Q: What does r2SCAN give for one impact of a neutral 12 eV He atom on clean (100) surface of silicon with buckled dimers in a p(2×2) arrangement (incident along the normal, aimed at a point 0.1 Å from the middle of the widest gap between the top atoms, on a line that passes 2.00 Å from Si 1.4 Å below the top and 0.10 Å from Si 2.7 Å below the top, slab at 0 K, at the moment of the greatest force on the projectile) (remark: not checked against measurements; one trajectory, not a mean)?
A: The E_pot − E_pot(slab at rest, projectile at ∞) is 10.67 eV.

Q: What does PBEsol on r2SCAN geometries give for one impact of a neutral 6.8 eV Xe atom on uncovered Pt(111) substrate (incident at 30° from the normal, on a line that passes 1.38 Å from Pt at the top and 1.12 Å from Pt at the top, slab at 0 K, at the moment of the greatest force on the projectile) (remark: not checked against measurements; one trajectory, not a mean)?
A: The E_pot − E_pot(slab at rest, projectile at ∞) is 2.67 eV.

Task: estimate the r2SCAN result for one impact of a neutral 25 eV He atom on uncovered W(100) substrate (incident along the normal, on a line that passes 0.19 Å from W 1.5 Å below the top and 0.21 Å from W 4.7 Å below the top, slab at 0 K, at the moment of the greatest force on the projectile) (remark: not checked against measurements; one trajectory, not a mean).
Answer: E_pot − E_pot(slab at rest, projectile at ∞) 23.40 eV

Q: What does r2SCAN+rVV10 on r2SCAN geometries give for one impact of a neutral 25 eV Ar atom on initially bare Cu(111), after adding 9.1 Cl per nm² (incident along the normal, on a line that passes 0.30 Å from Cu 0.5 Å below the top and 1.30 Å from Cu 2.5 Å below the top, slab at 0 K, at the moment of the greatest force on the projectile) (remark: not checked against measurements; one trajectory, not a mean)?
A: The E_pot − E_pot(slab at rest, projectile at ∞) is 15.97 eV.

Q: What does RPBE on r2SCAN geometries give for one impact of a neutral 25 eV Ar atom on restructured model of amorphous Si₃N₄ containing NH₂ and NH (incident along the normal, on a line that passes 1.32 Å from N 3.1 Å below the top and 1.86 Å from N 2.8 Å below the top, slab at 0 K, at the moment of the greatest force on the projectile) (remark: not checked against measurements; one trajectory, not a mean; a learned potential made the glass)?
A: The E_pot − E_pot(slab at rest, projectile at ∞) is 14.51 eV.

Task: estimate the r2SCAN+rVV10 on r2SCAN geometries result for one impact of a neutral 15 eV Ar atom on ML MoS₂ (incident along the normal, aimed at a point 0.1 Å from the highest Mo atom, on a line that passes 1.77 Å from S at the top and 1.80 Å from S at the top, slab at 0 K, at the moment of the greatest force on the projectile) (remark: not checked against measurements; one trajectory, not a mean).
Answer: E_pot − E_pot(slab at rest, projectile at ∞) 8.84 eV

Task: estimate the r2SCAN+rVV10 on r2SCAN geometries result for one impact of a neutral 50 eV Ar atom on HfO₂(-111) (monoclinic, fluorinated, 18.3 F/nm²) (incident along the normal, on a line that passes 1.14 Å from F 1.0 Å above the top and 1.30 Å from Hf 0.5 Å below the top, slab at 0 K, at the moment of the greatest force on the projectile) (remark: not checked against measurements; one trajectory, not a mean).
Answer: E_pot − E_pot(slab at rest, projectile at ∞) 21.61 eV

Task: estimate the PBEsol on r2SCAN geometries result for one impact of a neutral 25 eV Ar atom on uncovered Mo(110) substrate (incident along the normal, on a line that passes 1.56 Å from Mo at the top and 1.68 Å from Mo at the top, slab at 0 K, at the moment of the greatest force on the projectile) (remark: not checked against measurements; one trajectory, not a mean).
Answer: E_pot − E_pot(slab at rest, projectile at ∞) 12.93 eV